Hf2GeSiO8 in C2/m, #12 by r2SCAN => mean bond length between the Hf site and its 6 nearest neighbours 2.062 Å
SnHf2SSe5 in P3m1, #156 by PET-OMAD-S+D3(BJ) (machine-learned potential) => ΔH_f -1.0 eV per atom